Within harmonic transition-state theory on r2SCAN+rVV10//rev-vdW-DF2, the reaction Ru(CH2CHCH2)2(cod)* → Ru(cyclo[CCH2CH2CHCHCH2CH2CH])(CH2CHCH2)2* + H* on Ru(0001) precovered with 10.1 H per nm² (1.59 nm² cell, cod: 1,5-cyclooctadiene) (remark: the same calculation in rev-vdW-DF2 missed its lab check on clean surfaces' barriers; the search may have missed a lower arrangement of the layer; any barrier to entering the layer is left out; may be too fast, as any rise to the separated fragments isn't counted) is found to have a log10 of the unblocked reaction probability per gas-surface encounter at 300 °C (no blocking by the layer) of 0.0.